Simulation summary

1. gaseous CF3COOH, name: trifluoroacetic acid: ωB97X-D3(BJ) shortest C-F bond length 1.327 Å, longest C-F bond length 1.339 Å, C-C distance 1.550 Å, shortest C-O bond length 1.193 Å, longest C-O bond length 1.334 Å, O-H bond length 0.969 Å
2. gaseous n-C3F7I, name: heptafluoro-1-iodopropane: ωB97X-D3(BJ) shortest C-F bond length 1.331 Å, longest C-F bond length 1.345 Å, C-C bond length 1.559 Å, C-I bond length 2.132 Å
3. gaseous Hhfac, name: hexafluoroacetylacetone (enol): ωB97X-D3(BJ) shortest C-F bond length 1.328 Å, longest C-F bond length 1.340 Å, shortest C-C bond length 1.360 Å, longest C-C bond length 1.550 Å, shortest C-O bond length 1.226 Å, longest C-O bond length 1.317 Å
4. gaseous c-C5F10⁺, doublet, cation of: decafluorocyclopentane: ωB97X-D3(BJ) shortest C-F bond length 1.282 Å, longest C-F bond length 1.346 Å, shortest C-C bond length 1.556 Å, longest C-C bond length 2.121 Å
5. gaseous C2F5, name: pentafluoroethyl radical: ωB97X-D3(BJ) shortest C-F bond length 1.319 Å, longest C-F bond length 1.343 Å, C-C distance 1.522 Å
6. gaseous n-C3F7I⁻, doublet, anion of: heptafluoro-1-iodopropane: ωB97X-D3(BJ) shortest C-F bond length 1.338 Å, longest C-F bond length 1.357 Å, shortest C-C bond length 1.524 Å, longest C-C bond length 1.558 Å, C-I bond length 2.818 Å
7. gaseous C2F3⁻, singlet, anion of: trifluorovinyl radical: ωB97X-D3(BJ) shortest C-F bond length 1.363 Å, longest C-F bond length 1.433 Å, C-C distance 1.331 Å
8. gaseous C2F3Br⁻, doublet, anion of: bromotrifluoroethylene: ωB97X-D3(BJ) shortest C-F bond length 1.338 Å, longest C-F bond length 1.357 Å, C-C distance 1.317 Å, C-Br bond length 2.563 Å
9. gaseous tfac, name: the neutral radical of the trifluoroacetylacetonato ligand: ωB97X-D3(BJ) shortest C-F bond length 1.328 Å, longest C-F bond length 1.348 Å
10. gaseous CF3CF=CHF⁻, doublet, anion of: (Z)-1,2,3,3,3-pentafluoropropene: ωB97X-D3(BJ) (remark: the ion is twisted about the double bond; the ion is at best metastable) shortest C-F bond length 1.358 Å, longest C-F bond length 1.422 Å, C-H bond length 1.085 Å, shortest C-C bond length 1.393 Å, longest C-C bond length 1.462 Å
11. gaseous C3F3, name: trifluoropropargyl radical: ωB97X-D3(BJ) shortest C-F bond length 1.297 Å, longest C-F bond length 1.316 Å, shortest C-C bond length 1.256 Å, longest C-C bond length 1.325 Å
12. gaseous CH2FCHF2⁺, doublet, cation of: 1,1,2-trifluoroethane: ωB97X-D3(BJ) shortest C-F bond length 1.283 Å, longest C-F bond length 1.291 Å, shortest C-H bond length 1.092 Å, longest C-H bond length 1.097 Å, C-C distance 1.980 Å
13. gaseous CHF2CF2CHF2, name: 1,1,2,2,3,3-hexafluoropropane: ωB97X-D3(BJ) shortest C-F bond length 1.347 Å, longest C-F bond length 1.359 Å, C-H bond length 1.093 Å, C-C bond length 1.538 Å
14. gaseous C2F5COF⁺, doublet, cation of: pentafluoropropionyl fluoride: ωB97X-D3(BJ) shortest C-F bond length 1.264 Å, longest C-F bond length 1.312 Å, shortest C-C bond length 1.598 Å, longest C-C bond length 1.873 Å, C-O bond length 1.158 Å
15. gaseous n-C4F9, name: nonafluorobutyl radical: ωB97X-D3(BJ) shortest C-F bond length 1.321 Å, longest C-F bond length 1.351 Å, shortest C-C bond length 1.525 Å, longest C-C bond length 1.563 Å
16. gaseous i-C3F7I⁻, doublet, anion of: heptafluoro-2-iodopropane: ωB97X-D3(BJ) shortest C-F bond length 1.343 Å, longest C-F bond length 1.373 Å, C-C bond length 1.499 Å, C-I bond length 2.787 Å
17. gaseous CF2=C=CF2⁺, doublet, cation of: tetrafluoroallene: ωB97X-D3(BJ) shortest C-F bond length 1.263 Å, longest C-F bond length 1.273 Å, C-C bond length 1.362 Å
18. gaseous n-C3F7I⁺, doublet, cation of: heptafluoro-1-iodopropane: ωB97X-D3(BJ) shortest C-F bond length 1.299 Å, longest C-F bond length 1.348 Å, shortest C-C bond length 1.556 Å, longest C-C bond length 1.567 Å, C-I bond length 2.311 Å
19. gaseous c-C4HF7, name: heptafluorocyclobutane: ωB97X-D3(BJ) shortest C-F bond length 1.341 Å, longest C-F bond length 1.352 Å, shortest C-C bond length 1.550 Å, longest C-C bond length 1.565 Å, C-H bond length 1.094 Å